DFT results

With r2SCAN meta-GGA, we obtain for substitutional Se solute on the Hf site at the (0001) deformation fault (I2) in Hf (P6_3/mmc) a nearest-neighbour distance of Se at the site closest to the fault plane of 3.039 Å, a shortest interatomic distance to Se at a site far from the fault of 3.113 Å and a relaxation volume at a bulk-like site far from the fault plane of -7.2 Å3.